Simulation summary

We ran r2SCAN+rVV10//rev-vdW-DF2 on the elementary step H2O* → OH* + H* on the Ru(0001) surface precovered by 1.9 chd nm⁻² (1.59 nm² cell, chd: 1,3-cyclohexadiene) (remark: the same calculation in rev-vdW-DF2 missed its lab check on clean surfaces' barriers; any barrier to entering the layer is left out) and found that its TS energy vs. gas-phase reactant is -0.01 eV.
When the reaction Ir(hfac)(CO)2* → Ir(CO)2* + hfac* on Ir(111) precovered with 11.2 Al per nm² (1.61 nm² cell, hfac: hexafluoroacetylacetonate) is calculated with optB88-vdW//rev-vdW-DF2 (remark: the same calculation in rev-vdW-DF2 missed its lab check on clean surfaces' barriers; the surface itself rearranges; the search may have missed a lower arrangement of the layer; the saddle is mainly another motion than the bond's breaking; further bonds break past the saddle), the TS energy vs. gas-phase reactant is -5.80 eV.